Calculated properties

DD-PBE0 gives one F atom replacing one O atom in amorphous In-Ga-Zn oxide (In:Ga:Zn atomic ratio 2:3:1) (at an O position whose bonds measured 1.95 and 2.12 Å to Ga and 2.13 and 2.30 Å to In before the defect was created) (remark: a learned potential made the glass; not checked against measurements; one site in one model) a transition level below conduction band (+1/-1) of -0.07 eV.
HISS predicts that one F atom replacing one O atom in amorphous In-Ga-Zn oxide (In:Ga:Zn atomic ratio 1:2:1) (in place of an O atom that had two Zn neighbors at 1.87 and 1.91 Å and one In neighbor at 1.99 Å) (remark: a learned potential made the glass; not checked against measurements; one site in one model; the ion has left its site, so it's more like an interstitial near a neutral vacancy; includes a lasting rearrangement of the glass) has a transition level below conduction band (+1/-1) of 0.09 eV.
DD-PBE0 predicts that amorphous indium zinc oxide (1:2 In:Zn) with one O replaced by F (O site, original bond lengths 1.99 Å (Zn) and 2.17, 2.19, 2.35 Å (In)) (remark: a learned potential made the glass; not checked against measurements; one site in one model) has a transition level below conduction band (+1/-1) of -1.10 eV.
HSE predicts that one F atom replacing one O atom in amorphous In-Ga-Zn oxide (In:Ga:Zn atomic ratio 3:1:2) (first shell of the O site before the defect is introduced: Ga at 1.80 Å, In at 2.07 and 2.24 Å) (remark: a learned potential made the glass; not checked against measurements; one site in one model; the ion has left its site, so it's more like an interstitial near a neutral vacancy) has a transition level below conduction band (+1/-1) of -0.71 eV.
HSE06 (relaxed in HSE06) gives F on O's site in amorphous In-Ga-Zn oxide (In:Ga:Zn = 1:3:2) (at an O site originally bonded to Ga at 1.87 Å, In at 2.07 Å, In at 2.07 Å) (remark: a learned potential made the glass; not checked against measurements; one site in one model; the ion has left its site, so it's more like an interstitial near a neutral vacancy) a transition level below conduction band (+1/-1) of -0.25 eV.
HSE gives amorphous indium gallium oxide (1:5 In:Ga) with one O replaced by F (at the position of a host O atom formerly bound to Ga (1.83 Å), Ga (1.95 Å) and Ga (1.95 Å)) (remark: a learned potential made the glass; not checked against measurements; one site in one model) a transition level below conduction band (+1/-1) of -0.60 eV.
HISS gives one Cl atom replacing one O atom in amorphous In-Ga-Zn oxide (In:Ga:Zn atomic ratio 3:2:1) (in place of an O atom that had two Ga neighbors at 1.86 and 1.95 Å and one In neighbor at 2.15 Å) (remark: a learned potential made the glass; not checked against measurements; one site in one model; includes a lasting rearrangement of the glass) a transition level below conduction band (+1/-1) of -0.90 eV.
HSE06 (relaxed in HSE06) predicts that O vacancy in amorphous In–Ga–Zn–O with a cation ratio In:Ga:Zn of 10:1:1 (177-atom supercell, sample 5) (remark: a learned potential made the glass; not checked against measurements; the RPA puts such levels lower in energy) has a transition level below conduction band (+2/0, between each charge's most stable site) of -0.37 eV.
HSE06 (relaxed in HSE06) predicts that Cl on O's site in amorphous Ga-Zn oxide (Ga:Zn = 1:1) (at an O site originally bonded to Ga at 1.79 Å, Zn at 1.90 Å, Zn at 1.95 Å) (remark: a learned potential made the glass; not checked against measurements; one site in one model; the ion has left its site, so it's more like an interstitial near a neutral vacancy) has a transition level below conduction band (+1/-1) of 0.35 eV.
HSE gives N on O's site in amorphous Ga-Zn oxide (Ga:Zn = 2:1) (at an O site originally bonded to Ga at 1.84 Å, Ga at 1.86 Å, Ga at 1.87 Å) (remark: a learned potential made the glass; not checked against measurements, and a related check on crystals missed; a single hole may be bound too weakly; one site in one model) a transition level below conduction band (+1/0) of 1.50 eV, a transition level below conduction band (0/-1) of 1.69 eV, a transition level above valence band (+1/0) of 1.80 eV and a transition level above valence band (0/-1) of 1.62 eV.
HISS predicts that oxygen interstitial (O_i) in amorphous In-Zn oxide with In:Zn = 2:1 (peroxide configuration when the defect charge is 0, one O coordinated to In at 2.20 and 2.26 Å, the other to In at 2.18, 2.26 and 2.31 Å) (remark: a learned potential made the glass; not checked against measurements, and a related check on crystals missed; a single hole may be bound too weakly; one site in one model) has a transition level below conduction band (0/-1) of 0.34 eV, a transition level below conduction band (-1/-2) of 0.99 eV, a transition level above valence band (0/-1) of 2.35 eV and a transition level above valence band (-1/-2) of 1.70 eV.
HSE06 (relaxed in HSE06) predicts that amorphous indium gallium oxide (1:2 In:Ga) with one O replaced by N (in place of an O atom that had two Ga neighbors at 1.94 and 1.97 Å and one In neighbor at 2.19 Å) (remark: a learned potential made the glass; not checked against measurements, and a related check on crystals missed; the RPA puts such levels lower in energy; one site in one model) has a transition level below conduction band (+1/-1) of 1.01 eV.
HSE06 (relaxed in HSE06) predicts that amorphous InGaZnO4 (quenching rate = 270 K/ps) with one O atom replaced by Cl (O site originally coordinated by three Zn at 1.89, 1.95 and 2.10 Å and one In at 2.17 Å) (remark: a learned potential made the glass; not checked against measurements; one site in one model; includes a lasting rearrangement of the glass) has a transition level below conduction band (+1/-1) of -0.31 eV.
DD-PBE0 predicts that self-trapped holes (peroxide, charge state +2) in amorphous In-Zn-O (In:Zn = 1:3) (location: within a few Å of O (VBM site), original bonds: Zn 1.91 Å, Zn 2.06 Å, Zn 2.08 Å, In 2.15 Å) (remark: a learned potential made the glass; not checked against measurements, and a related check on crystals missed; one site in one model) has a transition level below conduction band (+2/0) of 1.78 eV and a transition level above valence band (+2/0) of 1.00 eV.
r²SCAN gives amorphous indium gallium oxide (1:1 In:Ga) with one O replaced by N (at an O site originally bonded to Ga at 1.82 Å, In at 2.03 Å, Ga at 2.11 Å) (remark: a learned potential made the glass; not checked against measurements, and a related check on crystals missed; the RPA puts such levels lower in energy; one site in one model; includes a lasting rearrangement of the glass) a transition level below conduction band (+1/-1) of 0.58 eV.
HISS predicts that one F atom replacing one O atom in amorphous In-Ga-Zn oxide (In:Ga:Zn atomic ratio 1:1:4) (first shell of the O site before the defect is introduced: Ga at 1.82 Å, Zn at 1.90 and 1.94 Å) (remark: a learned potential made the glass; not checked against measurements; one site in one model) has a transition level below conduction band (+1/-1) of -0.10 eV.
HISS predicts that oxygen interstitial (O_i) in a-In-Ga-Zn-O with In:Ga:Zn = 1:3:6 (at a site where it rests at charge 0 as a peroxide ion, with O bonded to Ga at 1.95 Å, Zn at 2.00 Å, Zn at 2.23 Å, and O bonded to In at 2.31 Å, In at 2.36 Å) (remark: a learned potential made the glass; not checked against measurements, and a related check on crystals missed; one site in one model; includes a lasting rearrangement of the glass) has a transition level below conduction band (0/-2) of 1.65 eV and a transition level above valence band (0/-2) of 1.85 eV.
HISS predicts that one N atom replacing one O atom in amorphous In-Ga-Zn oxide (In:Ga:Zn atomic ratio 4:1:1) (at the position of a host O atom formerly bound to In (2.11 Å), In (2.11 Å) and In (2.11 Å)) (remark: a learned potential made the glass; not checked against measurements, and a related check on crystals missed; one site in one model; may include the glass's own relaxation) has a transition level below conduction band (+1/-1) of 1.19 eV and a transition level above valence band (+1/-1) of 1.91 eV.
DD-PBE0 predicts that oxygen interstitial (O_i) in amorphous In-Zn oxide with In:Zn = 1:1 (at a site where it rests at charge 0 as a peroxide ion, with O bonded to Zn at 2.04 Å, In at 2.21 Å, Zn at 2.27 Å, and O bonded to Zn at 2.07 Å, In at 2.17 Å, Zn at 2.28 Å) (remark: a learned potential made the glass; not checked against measurements, and a related check on crystals missed; a single hole may be bound too weakly; one site in one model) has a transition level below conduction band (0/-1) of 0.58 eV, a transition level below conduction band (-1/-2) of 0.96 eV, a transition level above valence band (0/-1) of 2.03 eV and a transition level above valence band (-1/-2) of 1.65 eV.
HSE predicts that hydrogen interstitial (H_i) in a-In-Ga-Zn-O with In:Ga:Zn = 2:1:1 (171-atom supercell, sample 4) (remark: a learned potential made the glass; not checked against measurements; the RPA puts such levels lower in energy) has a transition level below conduction band (+1/-1, between each charge's most stable site, counting only the hydride at -1) of -0.91 eV and a transition level below conduction band (+1/-1, between each charge's most stable site) of -0.64 eV.
rev-vdW-DF2 gives Zn-for-B substitution in a suspended h-BN monolayer (remark: the conduction band edge is a weakly bound state; such values missed their lab check) a transition level below conduction band (+1/0) of 4.82 eV and a transition level below conduction band (0/-1) of 2.98 eV.
HSE predicts that amorphous gallium zinc oxide (1:2 Ga:Zn) with one O replaced by N (first shell of the O site before the defect is introduced: Ga at 1.82 Å, Zn at 1.92 and 1.99 Å) (remark: a learned potential made the glass; not checked against measurements, and a related check on crystals missed; a single hole may be bound too weakly; one site in one model) has a transition level below conduction band (+1/0) of 1.88 eV, a transition level below conduction band (0/-1) of 0.83 eV, a transition level above valence band (+1/0) of 0.89 eV and a transition level above valence band (0/-1) of 1.94 eV.
HSE06 (relaxed in HSE06) gives one F atom replacing one O atom in amorphous In-Ga-Zn oxide (In:Ga:Zn atomic ratio 2:2:1) (in place of an O atom that had two Ga neighbors at 1.83 and 1.99 Å and one In neighbor at 2.14 Å) (remark: a learned potential made the glass; not checked against measurements; one site in one model) a transition level below conduction band (+1/-1) of -0.79 eV.
r²SCAN predicts that oxygen interstitial (O_i) in a-In-Ga-Zn-O with In:Ga:Zn = 3:1:1 (at a site where it rests at charge 0 as a peroxide ion, with O bonded to Zn at 1.96 Å, In at 2.22 Å, In at 2.26 Å, and O bonded to Ga at 2.03 Å, Zn at 2.05 Å, In at 2.59 Å) (remark: a learned potential made the glass; not checked against measurements, and a related check on crystals missed; the RPA puts such levels lower in energy; one site in one model) has a transition level below conduction band (0/-2) of 0.69 eV.